An In atom (bonded to 5 O at 2.04 to 2.19 Å; 3.1 Å from the defect's centre; 3.4 Å into the amorphous InGa3Zn2O8 from the interface) at C on O's site with added H (charge +4; spin moment 1 μB; 1.0 Å into the amorphous InGa3Zn2O8 from the interface) in a stack of amorphous HfO2 on amorphous InGa3Zn2O8 was studied in HSE06 ΔSCF (remark: atoms' shifts narrowly missed their lab check; one small model of the interface; the mean of any spin-split line; includes a wider rearrangement of the stack; atoms move off their sites; a lower structure may be missing), where its defect-induced shift in the In 3d binding energy of the same atom equals 0.78 eV.
CrB-type ScSi (Cmcm, orthorhombic) ((011) top surface, current in that plane and perpendicular to [100], single crystal with fully diffuse surfaces) was studied in r2SCAN + a Boltzmann size-effect model (remark: not checked against measurements; its bulk resistivity comes from a calculation that missed its lab check), where its resistivity of a 5 nm wide square wire at 295 K equals 91.2 micro-ohm cm, its resistivity of a 10 nm wide square wire at 295 K equals 58.0 micro-ohm cm and its resistivity of a 20 nm wide square wire at 295 K equals 41.8 micro-ohm cm.
the Br-loss channel forming LuBr⁻ in DEA to gaseous LuBr2 was studied in B2GP-PLYP-D3(BJ)//ωB97X-D3(BJ) (remark: not checked against measurements), where its reaction threshold energy from thermochemistry at 0 K equals 3.47 eV.
Ru migration by the vacancy mechanism in MoSi2 (I4/mmm) (on Mo's site, paired with a vacancy of Mo) was studied in DFT-r2SCAN, where its Bader charge on Ru in the most stable configuration equals -0.76 e, its local magnetic moment on Ru in the most stable configuration equals 0.0 Bohr magnetons, its ground-state relaxation volume equals -5.3 Å3, its shortest Ru–Si interatomic distance in the most stable configuration equals 2.59 Å and its shortest Ru–Mo interatomic distance in the most stable configuration equals 3.16 Å.
A pair made of a Zn dopant on an In site and an interstitial H atom (Zn_In–H_i) in bixbyite In2O3 (charge +1, spin 1/2, on the In site with 6 O at a mean 2.19 Å, about C1 symmetry, nucleus: In with 6 O at 2.13 to 2.29 Å, 4.79 Å from the atom with the most spin) was studied in DD-PBE0 on HSE06 geometries (remark: the sign means little, as η is near 1), where its e²Qq/h of ¹¹⁵In equals -96.7 MHz.
Within r2SCAN-D4//ωB97X-D3(BJ), the gas-phase ion-pair formation e⁻ + AgCp → Ag⁺ + Cp⁻ + e⁻ (remark: not checked against measurements) is found to have a reaction threshold energy from thermochemistry at 0 K of 7.56 eV.
Butanal adsorbed on H-terminated Si(100)-(2×1), one H per surface dimer atom (1.18 nm² cell) was studied in r2SCAN+rVV10, where its shift in the slab cell's dipole moment caused by adsorption (positive end towards vacuum counted as positive) equals 0.40 e Å, its zero-point correction to the adsorption energy, ΔE_ZPE equals 0.02 eV and its harmonic adsorption entropy at 250 °C and 1 bar equals -154 J/(mol K).
Within r2SCAN ΔSCF on HSE06 geometries, an N atom (bonded to 1 H at 1.01 Å and 2 Si at 1.69 to 1.71 Å; 0.3 Å into the amorphous SiO2 from the interface) in a stack of nitrided SiO2 on Si0.75Ge0.25(110) strained to Si (remark: atoms' shifts narrowly missed their lab check; one small model of the interface) is found to have a nitrogen 1s core-electron binding energy (ref. Si0.75Ge0.25 VBM, single-line experimental calibration) of 397.32 eV.
oxygen-deficient Al-doped rutile TiO2 (2 Ti-site Al and 1 O vacancy in 8 f.u.) (lowest arrangement found, (100) film at 0% biaxial strain, space group Cm) was studied in DD-PBE0 on r2SCAN+rVV10 geometries (remark: not checked against measurements), where its computed bandgap energy equals 3.78 eV.
The reaction WOCl4 → WOCl3* + Cl* (with one of the surface's O pulled off it and onto the W in the product's settled form) on amorphous Al2O3 with 7.2 OH per nm² (1.11 nm² cell) was studied in HSE06-D3(BJ)//r2SCAN+rVV10 (remark: r2SCAN+rVV10 missed its lab check on barriers; a higher saddle may lie on the way; includes a surface proton's move; one patch of a glass that a learned potential made; other bonds change too; the slab has a lower form), where its activation energy from the adsorbed state equals 0.60 eV.
gaseous PH2(NMe2) (name: (dimethylamino)phosphine) was studied in binary-encounter-Bethe (BEB) theory on Hartree-Fock orbitals with an ωB97M-V threshold (remark: not checked against measurements), where its total electron-impact ionization cross section Q_ion(10 eV) equals 0.259 Å², its total electron-impact ionization cross section Q_ion(12 eV) equals 0.915 Å², its total electron-impact ionization cross section Q_ion(15 eV) equals 1.98 Å², its total electron-impact ionization cross section Q_ion(20 eV) equals 4.51 Å², its total electron-impact ionization cross section Q_ion(30 eV) equals 8.31 Å² and its total electron-impact ionization cross section Q_ion(50 eV) equals 11.4 Å².
An ordered alloy with Be substituting for 1 of 8 Ga atoms in GaAs (F-43m, cubic) (neutral Ga7BeAs8 cell of symmetry F-43m, in tension along [111], other stresses relaxed) was studied in DFT-r2SCAN, where its deformation energy ΔE at 1% strain in tension equals 0.9 meV atom⁻¹, its deformation energy ΔE at 2.5% strain in tension equals 5.2 meV atom⁻¹, its deformation energy ΔE at 5% strain in tension equals 20.1 meV atom⁻¹, its deformation energy ΔE at 7.5% strain in tension equals 44.2 meV atom⁻¹, its deformation energy ΔE at 10% strain in tension equals 76.4 meV atom⁻¹ and its deformation energy ΔE at 12.5% strain in tension equals 114.9 meV atom⁻¹.